Relaxed structures from a DFT study of Zn on Al's site at the Al core of the 30° Shockley partial in AlAs (F-43m)

They can include metastable forms and reference structures, such as a clean host or a free molecule. Learned potentials proposed many of the starting structures, and made any amorphous part.

The defect in the dipole's cell (Al287As288Zn, charge -1), relaxed in r2SCAN:
576
Lattice="21.4726 -19.6914 0.9582 20.3661 19.6914 -0.876 0 0 16.0645" pbc="T T T"
As 12.513 9.426 -0.38
Al 14.85 10.246 -0.255
Al 28.768 10.234 -0.312
As 17.218 6.142 -0.206
As 24.187 6.129 -0.176
Al 26.5 6.943 -0.231
Al 19.543 6.954 -0.174
As 19.513 9.41 -0.187
As 26.465 9.401 -0.234
Al 21.833 10.224 -0.182
As 14.871 12.702 -0.229
Al 17.199 13.519 -0.153
Al 24.146 13.499 -0.176
Al 24.26 3.671 -0.12
As 21.833 12.683 -0.145
As 17.265 15.975 -0.063
As 24.17 15.958 -0.098
Al 15.238 0.419 0.037
Al 22.071 0.397 0.026
Al 19.593 16.802 -0.04
As 12.993 -0.459 0.125
Al 26.911 -2.867 0.218
As 31.687 -3.598 0.344
Al 13.015 -2.923 0.281
Al 10.743 -6.308 0.466
Al 31.659 -6.05 0.459
As 10.778 -3.896 0.471
As 8.4 -7.014 0.594
Al 6.1 -2.899 0.712
Zn 34.044 -2.83 0.828
As 6.15 -0.425 0.852
Al 3.908 0.445 0.959
As 41.276 -0.424 1.068
Al 38.966 0.399 1.134
As 4.236 2.888 1.208
As 34.219 -0.384 1.253
Al 6.595 3.691 1.272
As 6.654 6.151 1.372
Al 34.547 3.744 1.481
As 34.585 6.199 1.516
As 32.234 3.032 1.641
Al 9.001 6.945 1.552
Al 11.349 10.289 1.603
As 11.44 2.823 1.663
As 13.707 6.143 1.706
Al 29.956 7.005 1.66
As 29.937 9.454 1.678
As 9.597 -0.612 1.757
Al 13.764 3.686 1.782
Al 27.729 3.677 1.827
As 20.708 6.132 1.841
As 27.664 6.141 1.77
Al 23.027 6.946 1.832
Al 16.04 6.96 1.788
As 16.022 9.416 1.764
As 22.993 9.404 1.822
Al 18.349 10.234 1.82
Al 25.307 10.217 1.783
As 25.299 12.674 1.815
As 30.096 -0.429 1.916
As 18.459 2.861 1.89
As 25.422 2.856 1.892
Al 20.779 3.676 1.901
As 18.363 12.692 1.856
Al 20.683 13.511 1.874
Al 23.055 16.804 1.937
As 23.257 -0.422 2.035
Al 25.568 0.397 2
As 20.738 15.971 1.959
As 16.305 -0.414 2.1
Al 11.786 0.408 2.053
Al 18.61 0.409 2.052
As 18.757 -16.822 2.212
Al 21.067 -15.991 2.172
As 21.142 -13.528 2.248
Al 21.139 -6.149 2.249
As 21.079 -3.692 2.178
Al 16.438 -2.871 2.209
Al 23.398 -2.877 2.18
Al 16.525 -12.691 2.311
Al 23.463 -12.708 2.255
As 16.53 -10.233 2.334
As 23.49 -10.247 2.282
Al 18.844 -9.422 2.287
Al 25.818 -9.429 2.323
As 18.821 -6.963 2.268
As 25.81 -6.97 2.293
As 14.139 -3.705 2.308
As 28.095 -3.685 2.268
Al 30.435 -2.843 2.267
Al 32.244 0.667 2.282
Al 14.18 -6.166 2.351
Al 28.142 -6.142 2.358
Al 9.563 -3.013 2.397
As 30.498 -10.271 2.464
Al 11.893 -9.453 2.467
As 11.879 -7.002 2.498
As 32.845 -6.93 2.498
Al 7.239 -6.206 2.614
Al 35.192 -6.123 2.735
As 7.254 -3.754 2.669
Al 7.5 0.418 2.738
As 35.247 -3.688 2.813
Al 37.571 -2.899 2.922
As 2.841 -0.422 2.976
Al 0.545 0.417 3.035
As 37.815 -0.435 3.124
Al 35.506 0.378 3.201
As 7.819 2.828 3.265
As 35.669 2.865 3.455
Al 33.432 6.994 3.543
Al 10.188 3.598 3.604
As 10.182 6.081 3.589
As 12.513 9.423 3.635
Al 31.145 3.822 3.68
As 31.101 6.259 3.667
Al 12.512 6.95 3.691
Al 28.779 10.245 3.701
As 14.944 2.859 3.83
As 28.888 2.858 3.825
As 17.213 6.133 3.81
As 24.193 6.134 3.837
Al 19.54 6.95 3.843
Al 26.505 6.955 3.782
As 19.516 9.408 3.828
As 26.471 9.414 3.78
Al 14.851 10.237 3.764
Al 21.837 10.227 3.834
As 14.872 12.693 3.791
Al 24.162 13.509 3.839
As 21.95 2.856 3.918
Al 17.278 3.677 3.88
Al 24.26 3.675 3.892
As 21.847 12.688 3.869
Al 17.2 13.514 3.869
As 24.218 15.975 3.914
As 26.694 -0.421 4.043
Al 22.097 0.401 4.032
Al 29.006 0.376 3.954
As 17.268 15.972 3.967
Al 19.589 16.802 3.983
As 19.796 -0.42 4.052
Al 15.084 0.411 4.075
As 22.221 -16.811 4.173
Al 17.599 -15.994 4.235
Al 24.549 -15.982 4.181
As 17.607 -3.696 4.213
As 24.573 -3.696 4.211
Al 19.914 -2.875 4.178
Al 26.9 -2.87 4.24
As 12.746 -0.426 4.19
As 17.67 -13.526 4.303
As 24.627 -13.521 4.266
Al 19.982 -12.706 4.264
Al 26.96 -12.703 4.328
As 20.001 -10.243 4.292
As 26.997 -10.239 4.344
Al 22.321 -9.426 4.286
As 15.353 -6.974 4.343
As 22.306 -6.967 4.266
Al 17.662 -6.153 4.278
Al 24.632 -6.153 4.287
Al 12.956 -2.881 4.301
As 13.068 -10.252 4.444
Al 15.374 -9.429 4.354
Al 29.334 -9.415 4.446
As 29.349 -6.942 4.391
As 31.714 -3.582 4.364
Al 10.688 -6.148 4.49
Al 31.684 -6.065 4.472
As 10.645 -3.656 4.502
As 8.394 -6.992 4.609
Al 6.173 -2.897 4.723
Al 34.11 -2.859 4.809
As 6.437 -0.431 4.818
Al 4.093 0.414 4.945
Al 32.289 0.667 4.876
As 41.214 -0.423 5.099
Al 38.912 0.409 5.165
As 4.267 2.872 5.215
As 34.426 -0.443 5.26
Al 6.613 3.681 5.271
As 6.664 6.145 5.376
Al 34.57 3.755 5.481
As 34.592 6.206 5.535
Al 9.005 6.944 5.561
Al 11.35 10.278 5.619
As 11.396 2.792 5.704
As 32.282 2.998 5.658
As 13.695 6.123 5.726
Al 29.949 7.016 5.69
As 29.934 9.462 5.699
Al 13.74 3.659 5.808
Al 27.718 3.682 5.817
As 27.658 6.146 5.784
Al 16.033 6.945 5.805
Al 23.028 6.944 5.846
As 16.022 9.403 5.78
As 22.993 9.402 5.838
Al 18.35 10.225 5.835
Al 25.307 10.213 5.799
As 25.294 12.669 5.836
As 18.464 2.86 5.903
As 25.413 2.858 5.906
Al 20.783 3.675 5.916
As 20.71 6.131 5.856
As 18.37 12.684 5.869
Al 20.69 13.509 5.886
Al 23.066 16.809 5.939
As 30.281 -0.362 5.957
Al 18.624 0.407 6.035
Al 25.534 0.399 6.03
As 20.751 15.97 5.968
As 16.325 -0.421 6.052
As 23.233 -0.425 6.064
As 18.746 -16.817 6.23
Al 21.061 -15.987 6.19
As 21.075 -3.693 6.202
Al 16.438 -2.877 6.208
Al 23.393 -2.878 6.2
As 21.139 -13.524 6.265
Al 16.531 -12.688 6.326
Al 23.46 -12.699 6.272
As 23.492 -10.238 6.298
Al 18.845 -9.421 6.306
Al 25.822 -9.42 6.341
As 18.82 -6.963 6.29
As 25.822 -6.958 6.309
Al 21.137 -6.15 6.269
As 14.14 -3.713 6.285
As 28.127 -3.665 6.277
Al 30.463 -2.796 6.302
Al 11.655 0.393 6.272
As 16.532 -10.231 6.356
As 11.881 -7.008 6.444
Al 14.184 -6.171 6.351
Al 28.156 -6.128 6.375
As 30.499 -10.272 6.478
Al 11.893 -9.456 6.45
As 32.84 -6.938 6.522
Al 7.234 -6.217 6.642
Al 9.536 -3.01 6.635
As 7.232 -3.77 6.724
Al 35.186 -6.151 6.75
As 35.228 -3.691 6.861
Al 37.579 -2.881 6.939
As 2.872 -0.414 6.922
Al 0.57 0.419 7.004
Al 7.367 0.443 6.96
As 37.768 -0.42 7.178
As 9.54 -0.603 7.257
Al 35.46 0.428 7.302
As 7.78 2.863 7.303
As 35.664 2.891 7.478
Al 10.165 3.616 7.635
As 10.174 6.093 7.607
Al 33.425 7.003 7.558
Al 31.125 3.757 7.668
As 31.11 6.211 7.672
Al 12.509 6.951 7.708
As 12.514 9.423 7.652
Al 28.768 10.235 7.721
As 14.966 2.86 7.842
As 28.856 2.881 7.83
As 17.22 6.138 7.825
Al 26.499 6.944 7.802
As 19.516 9.407 7.845
As 26.464 9.402 7.799
Al 14.854 10.233 7.776
As 14.879 12.693 7.801
Al 29.035 0.428 7.91
As 21.946 2.854 7.937
Al 17.288 3.686 7.892
Al 24.259 3.672 7.912
As 24.186 6.13 7.856
Al 19.544 6.951 7.858
Al 21.836 10.223 7.85
As 21.837 12.681 7.887
Al 17.211 13.511 7.879
Al 24.149 13.498 7.856
As 24.174 15.958 7.934
As 26.729 -0.413 8.03
As 17.278 15.97 7.971
Al 19.607 16.804 7.993
As 19.758 -0.417 8.076
Al 15.238 0.418 8.069
Al 22.069 0.398 8.057
As 22.229 -16.811 8.181
Al 24.558 -15.983 8.185
As 17.587 -3.69 8.231
As 24.585 -3.69 8.223
Al 19.899 -2.872 8.195
Al 26.914 -2.863 8.25
As 12.993 -0.459 8.158
Al 17.605 -15.992 8.258
As 17.67 -13.526 8.322
As 24.63 -13.523 8.273
Al 19.983 -12.706 8.283
Al 26.965 -12.714 8.338
As 20.004 -10.243 8.308
Al 22.324 -9.425 8.304
As 22.312 -6.965 8.281
Al 17.649 -6.149 8.296
Al 24.637 -6.148 8.302
Al 13.015 -2.923 8.313
As 26.998 -10.247 8.358
Al 15.362 -9.425 8.371
As 15.336 -6.966 8.363
As 29.344 -6.948 8.41
As 31.693 -3.594 8.396
As 13.047 -10.23 8.461
Al 29.333 -9.422 8.463
Al 10.743 -6.308 8.498
Al 31.677 -6.077 8.5
As 10.778 -3.895 8.503
As 8.4 -7.013 8.627
Al 6.103 -2.899 8.745
Al 34.052 -2.821 8.859
As 6.151 -0.425 8.884
Al 3.91 0.445 8.992
As 41.28 -0.423 9.1
Al 38.974 0.405 9.167
As 4.237 2.889 9.24
As 34.215 -0.376 9.266
Al 6.595 3.691 9.305
As 6.654 6.151 9.404
Al 34.545 3.743 9.513
As 34.583 6.196 9.547
Al 9.001 6.943 9.584
Al 11.35 10.274 9.639
As 11.44 2.822 9.696
As 32.237 3.017 9.671
As 13.707 6.141 9.739
Al 29.955 7.005 9.693
As 29.937 9.453 9.711
As 9.598 -0.612 9.79
Al 13.764 3.684 9.814
As 27.662 6.141 9.803
Al 16.041 6.954 9.82
As 16.026 9.41 9.795
Al 25.307 10.217 9.815
As 25.299 12.674 9.848
As 30.081 -0.433 9.949
As 18.458 2.86 9.923
As 25.421 2.857 9.924
Al 20.778 3.675 9.934
Al 27.727 3.677 9.86
As 20.708 6.132 9.875
Al 23.026 6.946 9.864
As 22.993 9.404 9.855
Al 18.352 10.229 9.851
As 18.368 12.688 9.888
Al 20.688 13.509 9.905
Al 25.564 0.399 10.033
As 20.745 15.969 9.992
Al 23.06 16.804 9.969
As 16.304 -0.414 10.132
As 23.255 -0.423 10.067
Al 11.787 0.408 10.086
Al 18.609 0.408 10.084
As 18.759 -16.819 10.245
Al 21.071 -15.989 10.205
As 21.077 -3.692 10.209
Al 16.437 -2.872 10.241
Al 23.396 -2.877 10.21
As 21.142 -13.527 10.281
Al 16.525 -12.694 10.343
Al 23.464 -12.707 10.288
As 23.491 -10.246 10.314
Al 18.843 -9.423 10.318
As 18.821 -6.965 10.3
As 25.812 -6.969 10.325
Al 21.138 -6.15 10.28
As 14.138 -3.706 10.341
As 28.099 -3.688 10.299
Al 30.431 -2.836 10.342
Al 32.215 0.662 10.343
As 16.529 -10.236 10.366
Al 25.819 -9.429 10.356
Al 14.179 -6.166 10.384
Al 28.144 -6.145 10.396
Al 9.564 -3.013 10.43
As 30.497 -10.273 10.498
Al 11.892 -9.452 10.499
As 11.878 -7.002 10.53
As 32.842 -6.942 10.542
Al 7.239 -6.205 10.647
As 7.255 -3.753 10.703
Al 35.189 -6.155 10.759
As 35.239 -3.697 10.845
Al 7.501 0.418 10.771
Al 37.592 -2.891 10.947
As 2.842 -0.422 11.009
Al 0.546 0.417 11.07
As 37.817 -0.433 11.153
Al 35.511 0.364 11.265
As 7.819 2.828 11.298
As 35.664 2.853 11.482
Al 10.188 3.597 11.637
As 10.182 6.079 11.621
Al 33.431 6.993 11.576
Al 31.146 3.815 11.713
As 31.101 6.253 11.697
Al 12.512 6.947 11.724
As 12.514 9.419 11.67
Al 28.778 10.245 11.733
As 17.213 6.133 11.844
Al 26.504 6.955 11.815
As 26.471 9.414 11.813
Al 14.851 10.234 11.79
As 14.873 12.689 11.815
As 14.943 2.858 11.863
As 28.887 2.854 11.857
Al 17.277 3.676 11.913
Al 24.259 3.674 11.925
As 24.192 6.134 11.87
Al 19.539 6.95 11.876
As 19.516 9.408 11.862
Al 21.836 10.227 11.867
As 21.846 12.688 11.903
Al 17.2 13.513 11.897
Al 24.162 13.509 11.872
As 24.218 15.975 11.948
Al 28.998 0.373 11.998
As 21.949 2.856 11.95
As 17.265 15.971 11.995
Al 19.587 16.801 12.011
As 19.795 -0.42 12.084
As 26.688 -0.424 12.074
Al 15.084 0.411 12.108
Al 22.096 0.401 12.065
As 22.222 -16.812 12.207
Al 24.55 -15.982 12.214
As 17.606 -3.696 12.245
As 24.569 -3.698 12.239
Al 19.914 -2.875 12.21
As 12.746 -0.426 12.223
Al 17.598 -16 12.268
As 17.666 -13.532 12.336
As 24.626 -13.522 12.299
Al 19.98 -12.709 12.297
As 19.999 -10.246 12.324
Al 22.319 -9.428 12.318
As 22.304 -6.969 12.297
Al 17.661 -6.153 12.31
Al 24.63 -6.155 12.32
Al 12.956 -2.881 12.334
Al 26.894 -2.873 12.273
Al 26.959 -12.704 12.361
As 26.996 -10.241 12.377
Al 15.373 -9.431 12.386
As 15.352 -6.975 12.375
As 29.347 -6.944 12.428
As 31.709 -3.585 12.414
As 13.067 -10.254 12.475
Al 29.333 -9.417 12.482
Al 10.688 -6.148 12.523
Al 31.682 -6.07 12.521
As 10.645 -3.656 12.535
As 8.393 -6.992 12.642
Al 6.173 -2.898 12.756
Al 34.103 -2.867 12.883
As 6.437 -0.431 12.85
Al 32.286 0.652 12.934
Al 4.093 0.413 12.978
As 41.21 -0.425 13.13
Al 38.906 0.404 13.212
As 4.266 2.871 13.247
As 34.426 -0.449 13.31
Al 6.612 3.68 13.304
As 6.663 6.143 13.408
Al 34.569 3.75 13.517
As 34.591 6.202 13.565
Al 9.004 6.943 13.593
As 11.396 2.792 13.737
As 32.28 2.992 13.692
Al 29.949 7.015 13.72
As 29.934 9.461 13.729
Al 11.348 10.283 13.653
Al 13.74 3.66 13.841
Al 27.718 3.681 13.85
As 13.695 6.124 13.76
As 27.658 6.144 13.815
Al 16.031 6.95 13.837
As 16.018 9.409 13.812
Al 25.306 10.213 13.832
As 18.464 2.861 13.936
As 25.413 2.856 13.937
Al 20.783 3.676 13.949
As 20.71 6.132 13.889
Al 23.028 6.945 13.879
As 22.992 9.402 13.871
Al 18.346 10.229 13.866
As 18.364 12.687 13.902
As 25.293 12.669 13.869
Al 20.685 13.51 13.917
As 30.272 -0.379 13.99
As 20.744 15.97 14
Al 23.06 16.808 13.971
As 16.325 -0.421 14.085
As 23.232 -0.426 14.096
Al 18.624 0.408 14.068
Al 25.533 0.397 14.066
Al 21.058 -15.989 14.223
As 21.074 -3.694 14.233
Al 16.438 -2.877 14.241
Al 23.393 -2.88 14.232
As 18.743 -16.82 14.263
As 21.137 -13.526 14.298
Al 23.458 -12.701 14.305
As 23.489 -10.241 14.33
Al 18.844 -9.422 14.338
As 18.819 -6.964 14.322
As 25.816 -6.963 14.341
Al 21.137 -6.151 14.301
As 14.14 -3.713 14.318
As 28.111 -3.67 14.303
Al 11.655 0.394 14.305
Al 16.53 -12.69 14.36
As 16.531 -10.233 14.388
Al 25.819 -9.423 14.374
Al 14.184 -6.171 14.383
Al 28.149 -6.131 14.412
Al 30.453 -2.819 14.371
As 30.498 -10.275 14.511
Al 11.893 -9.457 14.482
As 11.881 -7.008 14.476
As 32.841 -6.939 14.56
Al 7.234 -6.217 14.675
Al 9.535 -3.01 14.667
Al 35.189 -6.133 14.772
As 7.231 -3.77 14.757
As 35.22 -3.705 14.891
Al 37.544 -2.895 14.964
As 2.87 -0.415 14.953
Al 0.566 0.416 15.038
Al 7.366 0.443 14.993
As 37.754 -0.428 15.213
As 9.539 -0.603 15.289
As 7.78 2.863 15.335
Al 35.445 0.426 15.379
As 35.666 2.895 15.508
As 10.174 6.093 15.64
Al 33.426 7.002 15.591
Al 10.165 3.617 15.667
Al 31.125 3.759 15.703
As 31.11 6.213 15.701
Al 12.508 6.955 15.74
Al 29.04 0.426 15.948
As 14.966 2.861 15.875
As 28.856 2.88 15.862
Al 17.287 3.689 15.924
As 21.947 2.854 15.969
As 19.759 -0.417 16.109
As 26.731 -0.414 16.062
As 22.227 -16.814 16.213
Al 24.555 -15.986 16.218
Al 19.901 -2.872 16.228
Al 17.603 -15.99 16.292
As 24.627 -13.526 16.305
Al 19.982 -12.705 16.316
As 20.004 -10.243 16.341
Al 22.323 -9.425 16.336
As 22.31 -6.966 16.313
Al 17.65 -6.149 16.328
Al 24.635 -6.149 16.335
As 17.589 -3.69 16.263
As 24.582 -3.691 16.255
As 17.671 -13.524 16.355
Al 26.962 -12.717 16.37
As 26.993 -10.253 16.39
Al 15.362 -9.425 16.403
As 15.337 -6.966 16.395
As 29.337 -6.959 16.441
As 13.048 -10.231 16.492
Al 29.326 -9.425 16.495
